Calculated properties

MnAs2O6 (P-31m) was studied in r2SCAN+U, where its magnetic moment equals 0.00 Bohr magnetons per atom.

Within r2SCAN, Tl2ZnPu3O12 (C2/m) is found to have a magnetic moment of 0.00 Bohr magnetons per atom.

Within r2SCAN+rVV10, K2TlNpSe4 (P2/m) is found to have a magnetic moment of 0.00 Bohr magnetons per atom.

FeSnF6·6H2O (R-3) was studied in r2SCAN+U+rVV10, where its magnetic moment equals 0.15 Bohr magnetons per atom.

Within r2SCAN+rVV10, C9H12Cl2CuN4 (P-1) is found to have a magnetic moment of 0.04 Bohr magnetons per atom.

Within r2SCAN, Hf3ZrN3 (I-43m) is found to have a magnetic moment of 0.07 Bohr magnetons per atom.

Within r2SCAN, Ni6RhGa (C2/m) is found to have a magnetic moment of 0.52 Bohr magnetons per atom.

V2Pd6Pt (C2/m) was studied in r2SCAN, where its magnetic moment equals 0.00 Bohr magnetons per atom.

LaRhIrSb2 (P4/nmm) was studied in r2SCAN, where its magnetic moment equals 0.00 Bohr magnetons per atom.

RbEuZrF7 (Cmcm) was studied in r2SCAN, where its magnetic moment equals 0.70 Bohr magnetons per atom.

Within r2SCAN, CrPt6Cu (P4/mmm) is found to have a magnetic moment of 0.00 Bohr magnetons per atom.

EuAgSeF (P4/nmm) was studied in r2SCAN, where its magnetic moment equals 1.75 Bohr magnetons per atom.

Ag3TcCl7 (Cm) was studied in r2SCAN+rVV10, where its magnetic moment equals 0.00 Bohr magnetons per atom.

Fe3Ni (P4/mmm) was studied in r2SCAN, where its magnetic moment equals 2.32 Bohr magnetons per atom.

NbV5(PO4)6 (P1) was studied in r2SCAN+U, where its magnetic moment equals 0.06 Bohr magnetons per atom.

Within r2SCAN, Mn2FeAs (F-43m) is found to have a magnetic moment of 0.00 Bohr magnetons per atom.

Within r2SCAN+U, K2Fe(AsO4)2 (P-3) is found to have a magnetic moment of 0.00 Bohr magnetons per atom.

Within r2SCAN, Cr4P3 (C2/m) is found to have a magnetic moment of 0.00 Bohr magnetons per atom.

Within r2SCAN, ordered LiVSe1.5S0.5 (P3m1) is found to have a magnetic moment of 0.00 Bohr magnetons per atom.

Within r2SCAN+rVV10, KHgRuCl6 (P312) is found to have a magnetic moment of 0.00 Bohr magnetons per atom.

Within r2SCAN+rVV10, C26H24CuN6O6 (P-1) is found to have a magnetic moment of 0.02 Bohr magnetons per atom.

Y12Ni6In (Im-3) was studied in r2SCAN, where its magnetic moment equals 0.10 Bohr magnetons per atom.

Within r2SCAN+U, Zn2NiAsO6 (C2/c) is found to have a magnetic moment of 0.00 Bohr magnetons per atom.

Within r2SCAN+rVV10, Rb2ThPuTe4 (P2/m) is found to have a magnetic moment of 0.00 Bohr magnetons per atom.

MgZr2Ir9 (P4/mmm) was studied in r2SCAN, where its magnetic moment equals 0.00 Bohr magnetons per atom.

NaTlUBr6 (P-31c) was studied in r2SCAN+U, where its magnetic moment equals 0.22 Bohr magnetons per atom.

CdNiGe2O6 (C2/c) was studied in r2SCAN+U, where its magnetic moment equals 0.00 Bohr magnetons per atom.

Within r2SCAN, KRuV2O8 (C2/m) is found to have a magnetic moment of 0.00 Bohr magnetons per atom.

Within r2SCAN, Zr3Ir (I-42m) is found to have a magnetic moment of 0.06 Bohr magnetons per atom.

Cs2Y2US6 (C2/m) was studied in r2SCAN+rVV10, where its magnetic moment equals 0.00 Bohr magnetons per atom.

Mn4Fe2P3 (Amm2) was studied in r2SCAN, where its magnetic moment equals 1.28 Bohr magnetons per atom.

Within r2SCAN+U, V5W(PO4)6 (P1) is found to have a magnetic moment of 0.03 Bohr magnetons per atom.